orthorhombic indium monosulfide [Pnnm], pressurized to 2 GPa
functional: DFT (PBEsol)
lowest optical phonon at the zone centre (negative if imaginary): 39.62 cm⁻¹
mean electronic relative permittivity: 11.93
long-wavelength refractive index (mean over directions): 3.453